Calculated properties

dissociation of adsorbed CH₂CO into adsorbed CH₂C and O on Mo(321)
functional: harmonic transition-state theory on optB88-vdW//rev-vdW-DF2
remark: the same calculation in rev-vdW-DF2 missed its lab check on barriers
lg(k_fwd/s⁻¹) at 200 °C: 10.2
lg(k_fwd/s⁻¹) at 300 °C: 10.7
lg(k_fwd/s⁻¹) at 400 °C: 11.1
log10 of the reverse rate coefficient in s⁻¹ per surface site at 300 °C, for unit coverages of the reacting species: -3.8
reactive sticking coefficient at 300 °C (log10): 0.0